Simulation summary

Calculations on BaCaNb2O6 (P4/mmm) with SevenNet-0 (machine-learned potential) yield a cell volume per atom of 14 Å³/atom. With PET-OMat-S (machine-learned potential), we obtain for Nb8Ni2AlSi (P422) a cell volume per atom of 16 Å³/atom.